Relaxed structures from a DFT study of MeOH adsorbed on 4H-SiC(000-1), with one H on each top C atom

They can include metastable forms and reference structures, such as a clean host or a free molecule. Learned potentials proposed many of the starting structures, and made any amorphous part.

A slab (C49H28OSi48), relaxed in r2SCAN+rVV10 with the first 36 atoms held:
126
Lattice="10.6518 0 0 -5.3259 9.2248 0 0 0 28" pbc="T T F"
H 0 0 5
H 5.326 0 5
H 2.663 1.537 5
H 7.989 1.537 5
H 0 3.075 5
H 5.326 3.075 5
H -2.663 4.612 5
H 2.663 4.612 5
H 0 6.15 5
H 5.326 6.15 5
H -2.663 7.687 5
H 2.663 7.687 5
Si 0 0 6.491
Si 5.326 0 6.491
Si 2.663 1.537 6.491
Si 7.989 1.537 6.491
Si 0 3.075 6.491
Si 5.326 3.075 6.491
Si -2.663 4.612 6.491
Si 2.663 4.612 6.491
Si 0 6.15 6.491
Si 5.326 6.15 6.491
Si -2.663 7.687 6.491
Si 2.663 7.687 6.491
C 3.551 0 7.114
C 8.877 0 7.114
C 0.888 1.537 7.114
C 6.213 1.537 7.114
C -1.775 3.075 7.114
C 3.551 3.075 7.114
C 0.888 4.612 7.114
C 6.213 4.612 7.114
C -1.775 6.15 7.114
C 3.551 6.15 7.114
C -4.438 7.687 7.114
C 0.888 7.687 7.114
Si 3.551 0 9.005
Si 8.877 0 9.005
Si 0.888 1.537 9.005
Si 6.214 1.537 9.004
Si -1.775 3.075 9.005
Si 3.551 3.075 9.005
Si 0.888 4.612 9.004
Si 6.213 4.612 9.005
Si -1.775 6.15 9.005
Si 3.551 6.15 9.005
Si -4.438 7.687 9.005
Si 0.888 7.687 9.005
C 0 -0.001 9.64
C 5.326 0 9.639
C 2.663 1.537 9.64
C 7.989 1.538 9.639
C 0 3.075 9.639
C 5.326 3.075 9.639
C -2.663 4.613 9.64
C 2.663 4.612 9.639
C 0 6.15 9.639
C 5.326 6.15 9.64
C -2.663 7.687 9.64
C 2.664 7.687 9.64
Si 0 0 11.524
Si 5.326 0 11.522
Si 2.663 1.538 11.523
Si 7.988 1.538 11.521
Si 0 3.076 11.522
Si 5.326 3.074 11.522
Si -2.663 4.612 11.523
Si 2.662 4.612 11.522
Si 0 6.149 11.522
Si 5.326 6.15 11.524
Si -2.663 7.687 11.523
Si 2.663 7.687 11.524
C -0.888 1.538 12.149
C 4.438 4.612 12.15
C 1.776 0 12.155
C 7.101 0 12.153
C 4.438 1.537 12.153
C 1.775 3.075 12.153
C 7.101 3.075 12.153
C -0.888 4.612 12.153
C 1.775 6.15 12.153
C -3.55 6.15 12.155
C -0.887 7.687 12.151
C 4.439 7.687 12.158
Si 1.778 0.003 14.046
Si 7.1 0.001 14.044
Si -0.889 1.54 14.037
Si 4.438 1.538 14.045
Si 1.775 3.075 14.045
Si 7.101 3.075 14.045
Si -0.888 4.612 14.045
Si 4.437 4.61 14.038
Si -3.548 6.147 14.046
Si 1.774 6.149 14.044
Si -0.886 7.687 14.04
Si 4.435 7.687 14.05
C -0.001 0.004 14.64
C 5.325 0 14.64
C 2.664 1.539 14.642
C 7.99 1.537 14.639
C 0 3.074 14.639
C 5.326 3.076 14.639
C -2.662 4.611 14.642
C 2.664 4.613 14.639
C 5.325 6.146 14.64
C -0.001 6.15 14.64
C -2.661 7.687 14.643
C 2.66 7.687 14.643
H -0.01 0.056 15.739
H 2.663 1.536 15.743
H 7.993 1.539 15.741
H -0.002 3.071 15.74
H 5.324 3.079 15.741
H -2.663 4.614 15.743
H 2.666 4.611 15.741
H 5.316 6.096 15.74
H -0.003 6.153 15.741
H -2.619 7.687 15.743
H 2.653 7.688 15.744
H -0.003 9.222 15.741
H 6.167 7.697 16.723
O 6.154 7.698 17.686
H 4.255 6.818 17.76
H 4.265 8.599 17.76
C 4.8 7.706 18.105
H 4.804 7.706 19.194

A slab (C49H28OSi48), relaxed in r2SCAN+rVV10 with the first 36 atoms held:
126
Lattice="10.6518 0 0 -5.3259 9.2248 0 0 0 28" pbc="T T F"
H 0 0 5
H 5.326 0 5
H 2.663 1.537 5
H 7.989 1.537 5
H 0 3.075 5
H 5.326 3.075 5
H -2.663 4.612 5
H 2.663 4.612 5
H 0 6.15 5
H 5.326 6.15 5
H -2.663 7.687 5
H 2.663 7.687 5
Si 0 0 6.491
Si 5.326 0 6.491
Si 2.663 1.537 6.491
Si 7.989 1.537 6.491
Si 0 3.075 6.491
Si 5.326 3.075 6.491
Si -2.663 4.612 6.491
Si 2.663 4.612 6.491
Si 0 6.15 6.491
Si 5.326 6.15 6.491
Si -2.663 7.687 6.491
Si 2.663 7.687 6.491
C 3.551 0 7.114
C 8.877 0 7.114
C 0.888 1.537 7.114
C 6.213 1.537 7.114
C -1.775 3.075 7.114
C 3.551 3.075 7.114
C 0.888 4.612 7.114
C 6.213 4.612 7.114
C -1.775 6.15 7.114
C 3.551 6.15 7.114
C -4.438 7.687 7.114
C 0.888 7.687 7.114
Si 3.551 0 9.005
Si 8.877 0 9.005
Si 0.888 1.537 9.005
Si 6.214 1.537 9.005
Si -1.775 3.075 9.005
Si 3.551 3.075 9.005
Si 0.888 4.612 9.005
Si 6.214 4.612 9.005
Si -1.775 6.15 9.005
Si 3.551 6.15 9.005
Si -4.438 7.687 9.005
Si 0.888 7.687 9.005
C 0 0 9.639
C 5.326 0 9.639
C 2.663 1.537 9.639
C 7.989 1.537 9.639
C 0 3.075 9.64
C 5.326 3.075 9.639
C -2.663 4.612 9.64
C 2.663 4.612 9.639
C 0 6.149 9.64
C 5.326 6.15 9.639
C -2.663 7.687 9.639
C 2.663 7.687 9.639
Si 0.001 -0.001 11.523
Si 5.326 0 11.523
Si 2.664 1.537 11.522
Si 7.989 1.537 11.522
Si 0.001 3.074 11.523
Si 5.326 3.075 11.523
Si -2.663 4.612 11.523
Si 2.664 4.612 11.522
Si 5.326 6.15 11.522
Si 0.001 6.15 11.523
Si -2.663 7.688 11.522
Si 2.663 7.687 11.523
C 1.776 0 12.153
C 7.101 -0.001 12.153
C -0.887 1.537 12.153
C 4.439 1.537 12.153
C 1.776 3.075 12.151
C 7.102 3.074 12.153
C -0.887 4.612 12.156
C 4.439 4.612 12.153
C 1.776 6.149 12.153
C -3.55 6.15 12.151
C -0.887 7.687 12.153
C 4.439 7.687 12.153
Si 1.776 -0.001 14.045
Si 4.439 1.537 14.045
Si 9.764 1.535 14.043
Si 1.779 3.075 14.04
Si 7.1 3.073 14.044
Si -0.887 4.613 14.045
Si 4.439 4.612 14.045
Si 1.777 6.149 14.044
Si -3.551 6.152 14.041
Si -0.888 7.688 14.044
Si 4.438 7.687 14.045
Si 1.775 9.224 14.044
C 0.001 -0.001 14.641
C 5.326 -0.001 14.641
C 2.663 1.537 14.64
C 7.989 1.536 14.64
C 0.003 3.073 14.64
C 5.326 3.075 14.641
C 2.663 4.612 14.64
C 7.987 4.613 14.641
C 5.327 6.149 14.64
C 0.001 6.151 14.643
C -2.663 7.686 14.64
C 2.663 7.687 14.641
H 2.662 1.54 15.741
H 7.988 1.533 15.74
H 0.034 3.046 15.74
H 5.325 3.074 15.743
H 2.659 4.61 15.741
H 7.954 4.627 15.741
H 5.329 6.15 15.742
H 0.016 6.178 15.745
H -2.662 7.683 15.741
H 2.662 7.686 15.742
H -5.325 9.224 15.743
H 0 9.223 15.742
H -0.898 4.534 16.911
H -1.118 2.357 17.762
H 7.989 3.244 17.764
O -0.948 4.442 17.868
C -1.639 3.238 18.157
H -1.687 3.153 19.241

A slab (C49H28OSi48), relaxed in r2SCAN+rVV10 with the first 36 atoms held:
126
Lattice="10.6518 0 0 -5.3259 9.2248 0 0 0 28" pbc="T T F"
H 0 0 5
H 5.326 0 5
H 2.663 1.537 5
H 7.989 1.537 5
H 0 3.075 5
H 5.326 3.075 5
H -2.663 4.612 5
H 2.663 4.612 5
H 0 6.15 5
H 5.326 6.15 5
H -2.663 7.687 5
H 2.663 7.687 5
Si 0 0 6.491
Si 5.326 0 6.491
Si 2.663 1.537 6.491
Si 7.989 1.537 6.491
Si 0 3.075 6.491
Si 5.326 3.075 6.491
Si -2.663 4.612 6.491
Si 2.663 4.612 6.491
Si 0 6.15 6.491
Si 5.326 6.15 6.491
Si -2.663 7.687 6.491
Si 2.663 7.687 6.491
C 3.551 0 7.114
C 8.877 0 7.114
C 0.888 1.537 7.114
C 6.213 1.537 7.114
C -1.775 3.075 7.114
C 3.551 3.075 7.114
C 0.888 4.612 7.114
C 6.213 4.612 7.114
C -1.775 6.15 7.114
C 3.551 6.15 7.114
C -4.438 7.687 7.114
C 0.888 7.687 7.114
Si 3.551 0 9.005
Si 8.877 0 9.005
Si 0.888 1.537 9.005
Si 6.214 1.537 9.004
Si -1.775 3.075 9.005
Si 3.551 3.075 9.005
Si 0.888 4.612 9.004
Si 6.213 4.612 9.005
Si -1.775 6.15 9.005
Si 3.551 6.15 9.005
Si -4.438 7.687 9.005
Si 0.888 7.687 9.005
C 0 0 9.64
C 5.326 0 9.639
C 2.663 1.537 9.64
C 7.989 1.537 9.639
C 0 3.075 9.639
C 5.326 3.074 9.639
C -2.663 4.613 9.64
C 2.663 4.612 9.639
C 0 6.149 9.639
C 5.326 6.15 9.64
C -2.663 7.687 9.64
C 2.663 7.687 9.64
Si 0 0 11.523
Si 5.327 0 11.522
Si 2.663 1.538 11.523
Si 7.988 1.537 11.522
Si 0 3.075 11.522
Si 5.326 3.074 11.522
Si -2.663 4.612 11.524
Si 2.662 4.612 11.522
Si 0.001 6.149 11.522
Si 5.326 6.15 11.524
Si -2.663 7.687 11.524
Si 2.663 7.687 11.523
C 4.438 4.611 12.149
C -0.887 7.687 12.15
C 1.775 0 12.155
C 7.101 0 12.153
C -0.888 1.538 12.15
C 4.438 1.537 12.153
C 1.775 3.075 12.153
C 7.101 3.075 12.153
C -0.888 4.612 12.153
C 1.775 6.15 12.153
C -3.551 6.15 12.158
C 4.439 7.688 12.155
Si 1.776 0.004 14.046
Si 7.101 0 14.045
Si -0.888 1.538 14.04
Si 4.438 1.537 14.045
Si 1.775 3.075 14.045
Si 7.101 3.073 14.044
Si -0.887 4.611 14.044
Si 4.436 4.609 14.037
Si -3.549 6.146 14.05
Si 1.775 6.15 14.045
Si -0.885 7.687 14.038
Si 4.434 7.688 14.046
C -0.001 0.001 14.643
C 5.325 -0.001 14.639
C 2.664 1.539 14.642
C 7.99 1.537 14.64
C 0 3.074 14.64
C 5.326 3.076 14.639
C -2.662 4.61 14.643
C 2.664 4.612 14.639
C 5.323 6.147 14.64
C -0.001 6.15 14.639
C -2.659 7.688 14.64
C 2.661 7.687 14.642
H -0.023 0.039 15.743
H 2.662 1.537 15.743
H 7.993 1.536 15.741
H -0.001 3.07 15.741
H 5.323 3.077 15.741
H -2.658 4.604 15.744
H 2.667 4.612 15.74
H 5.284 6.114 15.74
H -0.001 6.153 15.741
H -2.611 7.705 15.74
H 2.664 7.688 15.743
H -0.002 9.221 15.741
H -4.419 7.652 16.723
O 6.235 7.645 17.686
H 6.414 5.56 17.769
H -2.697 6.453 17.773
C 6.912 6.475 18.113
H 6.904 6.483 19.201
